Simulation summary

At the rev-vdW-DF2 level, the elementary step MoOF* → MoF* + O* on C-covered Mo(110) with 8.9 preadsorbed C atoms per nm² (A = 1.12 nm²) (remark: this method missed its lab check on clean surfaces' barriers; the surface itself rearranges; the layer rearranges into a higher form than its reference, and a lower one may exist; an adsorbed state may be short-lived; the layer has a lower arrangement that the search missed; may include a further rebuilding of the surface) shows a barrier height from the adsorbed reactant to the transition state of 0.22 eV.